DFT results

SrZn, (001) slab, ~12 Å thick, outermost Zn replaced by Si by optB88-vdW (remark: doubtful: the cells may differ in a second way, such as a distortion that only some of them made, so their differences needn't come from the stated change) => density of states N(E) averaged over approximately EF ± 0.2 eV 0.750 states/eV per atom
Pd6Sn2Si (P-62m), (10-10) face, t_film = 12.0 Å by PET-MAD-S 1.6 (machine-learned potential) => specific surface energy 1.29 J/m2
NbNi2Al (P4/mmm), (110) face, t_film = 9.8 Å by GGA-PBEsol => density of states N(E) averaged over approximately EF ± 0.2 eV 0.677 states/eV per atom
Pt2NiCu3, (001) slab, thickness: approx. 11 Å, indexing: ordered cell, substitution: Ru for outermost Cu by GGA-PBEsol => density of states N(E) averaged over approximately EF ± 0.2 eV 1.232 states/eV per atom, spin polarization near the Fermi level -5.52 %, maximum spin magnetic moment on a single atom 1.071 μ_B
Ga2Al3As3Sb2 (I-4m2) by GGA-PBEsol => computed smallest direct gap 0.710 eV
WMoS3Se, Br substituting for Se in a sheet, substitution level 1/6 by HSE (remark: doubtful) => work function 4.01 eV
trisilver tetroxide (Ag3O4) (P2_1/c), (010) face, t_film = 9.2 Å by GGA-PBEsol => work function 6.13 eV
La4RhO7 (C2/m), neutral H in an interstitial position, supercell size: 36 atoms, reference: pure elements by HSE (remark: doubtful: it includes the strain energy of another functional's geometry) => E_form -1.25 eV
SrAuSi (P-6m2), Cd substituting for Au, 1 in 8 by MS-B86bl => density of states N(E) averaged over approximately EF ± 0.4 eV 0.475 states/eV per atom
palladium ditelluride (PdTe2) (P-3m1), Ag substituting for Pd, substitution level 1/9 by GGA-PBEsol => energy of substitution 1.13 eV
HgHI (P1), sheet, 2 layers by HSE06+D3 => distance between the outermost atomic planes 20.56 Å, mean interlayer distance 11.49 Å
Rh2CuAl8 (C2/m) by r²SCAN => density of states N(E) averaged over approximately EF ± 0.4 eV 0.275 states/eV per atom
PtNi2Al3 (P-3m1) by GGA-PBEsol => ΔEf -0.77 eV atom⁻¹
Ca2Rh4InGa3 (P-4m2), neutral Ga vacancy (5-fold site), 30-atom cell by HSE => density of states N(E) averaged over approximately EF ± 0.4 eV 0.341 states/eV per atom
Li4UO5 (I4/m), (110) face, t_film = 9.5 Å by PBEsol+SOC => specific surface energy 0.54 J/m2
Bi4MoWO12 (C2) by HSEsol (remark: doubtful: it includes the strain energy of another functional's geometry) => mixing enthalpy with respect to Aea2 Bi2WO6 and Aea2 Bi2MoO6 1.897 meV atom⁻¹
Ba2AuCu (Pmc2_1), neutral vacant Cu site, supercell size: 32 atoms, reference: pure elements by HSE (remark: doubtful: it includes the strain energy of another functional's geometry) => E_form 0.18 eV
Ti2MoAl (P4/mmm), neutral vacant Ti site, supercell size: 32 atoms by r²SCAN+SOC => density of states N(E) averaged over approximately EF ± 0.4 eV 0.759 states/eV per atom
KLiMnCl6 (P312), (11-20) surface, 12.5 Å film by EV93 => total magnetic moment per atom 0.33 μB/atom
barium tungsten oxide (BaWO4) (P2_1/m), Se substituting for O (site 2 of 3), substitution level 1/16 by DD-r²SCANH => computed widest band gap in the vicinity of the Fermi level 3.932 eV, computed gap between the highest occupied and lowest unoccupied levels 3.932 eV
Hf2Nb3TiC6 (C2/m), (100) face, t_film = 14.3 Å by GGA-PBEsol (remark: doubtful) => density of states N(E) averaged over approximately EF ± 0.2 eV 0.369 states/eV per atom
Hf2ZrAlN (Cmc2_1) by HSE => density of states N(E) averaged over approximately EF ± 0.4 eV 0.381 states/eV per atom, mixing enthalpy with respect to Cmcm Hf3AlN and Cmcm Zr3AlN -2.004 meV atom⁻¹
SnGeSe3 (P-31m), Al substituting for Sn, substitution level 1/6 by MS-B86bl (remark: doubtful: it includes the strain energy of another functional's geometry) => energy of substitution -1.41 eV
Sc2GaBN4 (P1) by r²SCAN (remark: doubtful: a reported test of magnetic order or of stability may not show what is said of it) => calculated density 3.934 g/cm^3, mean nearest-neighbour distance 1.753 Å
AlPSiS, neutral vacant Si site in a sheet, supercell size: 48 atoms by HSE12s => computed widest band gap in the vicinity of the Fermi level 1.561 eV, computed gap between the highest occupied and lowest unoccupied levels 0.690 eV, total spin magnetic moment of the cell 2 μ_B, maximum spin magnetic moment on a single atom 0.209 μ_B
InAl3SbAs3 (P1) by GGA-PBEsol => volume per atom 25.6 A^3/atom
PuGa6 (P4/nbm), Cd substituting for Ga (5-fold site), substitution level 1/24 by DFT-LDA (remark: not the ground state; doubtful: it includes the strain energy of another functional's geometry) => energy of substitution 0.81 eV
MgAu5Ag2 (C2/m), neutral Ag on the Mg site, supercell size: 32 atoms, reference: pure elements by DFT-LDA (remark: doubtful: it includes the strain energy of another functional's geometry) => E_form 1.59 eV
In4AlAs3Sb2 (R3m), Se substituting for Sb (next to 4 In), substitution level 1/8 by r²SCAN => energy of substitution -0.45 eV
CsAgTeS3 (P2_1/c) by GGA-PBEsol => effective mass of electrons 3.01 m_0
La3Au3Sb4 (I-43d), P substituting for Sb, 1 in 16 by HSE => a-axis lattice constant 10.14 Å, average distance from the dopant site to its 3 nearest neighbors 2.689 Å, per-atom volume change ΔV/V0 -0.920 %
Mn (Fm-3m), Cr substituting for Mn, 1 in 27 by r²SCAN => a-axis lattice constant 3.475 Å, average distance from the dopant site to its 12 nearest neighbors 2.483 Å, per-atom volume change ΔV/V0 0.409 %